Simulation summary

r²SCAN run on Li (No. 229) finished: electrical resistivity at 300 K = 9.9 μΩ·cm [experiment: resistivity 8.55 μΩ cm (273 K, conductivity)]
GGA-PBEsol run on TiInSb (No. 129) finished: electrical resistivity at 300 K = 40.3 μΩ·cm
GGA-PBEsol run on AlPtNiZn (I-4m2) finished: electrical resistivity at 300 K = 5.1 μΩ·cm
GGA-PBEsol run on PdPt3 (I4/mmm), on the lattice of PdCu3 finished: electrical resistivity at 300 K = 4.7 μΩ·cm
r²SCAN run on Ir5LiAl4 (P4/mmm), on the lattice of Ir5ZnAl4 finished: electrical resistivity at 300 K = 3.3 μΩ·cm
r²SCAN run on MoCu2Ag (P4/mmm) finished: electrical resistivity at 300 K = 13.5 μΩ·cm
r²SCAN run on TaNb6Pd (No. 200) (remark: doubtful) finished: electrical resistivity at 300 K = 171.0 μΩ·cm
r²SCAN run on BaCd2AuZn (I4mm) finished: electrical resistivity at 300 K = 29.5 μΩ·cm
GGA-PBEsol run on Ir5In (P-62m) finished: electrical resistivity at 300 K = 32.0 μΩ·cm
r²SCAN run on Y2Ni3P4 (No. 115) finished: electrical resistivity at 300 K = 32.0 μΩ·cm
r²SCAN run on infinite-layer CaCuO2, +1.6% biaxial strain parallel to (110), zero out-of-plane strain finished: electrical resistivity at 300 K = 7.5 μΩ·cm
GGA-PBEsol run on Mg2PtSi (No. 194), in the Mg2PtAl lattice finished: electrical resistivity at 300 K = 16.3 μΩ·cm
GGA-PBEsol run on WRuAl (No. 107) finished: electrical resistivity at 300 K = 14.7 μΩ·cm
GGA-PBEsol run on Sc4SnC2Se (No. 187) finished: electrical resistivity at 300 K = 33.0 μΩ·cm
GGA-PBEsol run on ZrNbSe4 (No. 119), uniaxially strained by -0.5% along [001] finished: electrical resistivity at 300 K = 148.5 μΩ·cm
r²SCAN run on AuAs (No. 164) finished: electrical resistivity at 300 K = 13.9 μΩ·cm
r²SCAN run on CoNiB2 (No. 31) finished: electrical resistivity at 300 K = 19.7 μΩ·cm
GGA-PBEsol run on MgV2Ga4 (No. 139) finished: electrical resistivity at 300 K = 27.5 μΩ·cm
GGA-PBEsol run on Nb2C (No. 58) finished: electrical resistivity at 300 K = 18.7 μΩ·cm [experiment: Nb2C (hcp, P63/mmc): resistivity 65 μΩ cm (298 K)]
r²SCAN run on TaZr2TiN4 (No. 25), in the HfZr2TiN4 lattice finished: electrical resistivity at 300 K = 29.0 μΩ·cm
r²SCAN run on Zn2PtAg (P4/mmm) finished: electrical resistivity at 300 K = 5.2 μΩ·cm
r²SCAN run on YLaSi2 (No. 26) finished: electrical resistivity at 300 K = 48.4 μΩ·cm
r²SCAN run on La2RuGe (Amm2) finished: electrical resistivity at 300 K = 91.0 μΩ·cm
GGA-PBEsol run on TaRuIrCu (No. 47) finished: electrical resistivity at 300 K = 23.2 μΩ·cm
GGA-PBEsol run on Rh3In4 (R-3m) finished: electrical resistivity at 300 K = 11.6 μΩ·cm
r²SCAN run on LaAuNiZn (R3m) finished: electrical resistivity at 300 K = 21.2 μΩ·cm
GGA-PBEsol run on CaIn2Sn2 (No. 164) finished: electrical resistivity at 300 K = 41.5 μΩ·cm
GGA-PBEsol run on Ti2Te (No. 139) finished: electrical resistivity at 300 K = 20.2 μΩ·cm
GGA-PBEsol run on SrPt2In2 (I4/mmm) finished: electrical resistivity at 300 K = 12.9 μΩ·cm
GGA-PBEsol run on SrTiPd2Al (I-4m2) finished: electrical resistivity at 300 K = 107.9 μΩ·cm
GGA-PBEsol run on Nb2Ta4Mo3 (P-3m1), on the lattice of Nb2W4Mo3 finished: electrical resistivity at 300 K = 8.8 μΩ·cm
GGA-PBEsol run on PdCu3 (Cmcm), on the lattice of PdZn3 finished: electrical resistivity at 300 K = 4.9 μΩ·cm